{"formula": "bare (1̄11) surface of monoclinic HfO₂", "case": "intact adsorbed HfI4, surface coverage 0.76 nm⁻²", "xc": "r2SCAN on r2SCAN+rVV10 geometries", "ΔE_vac relative to the adsorbate-free surface [eV]": 0.88}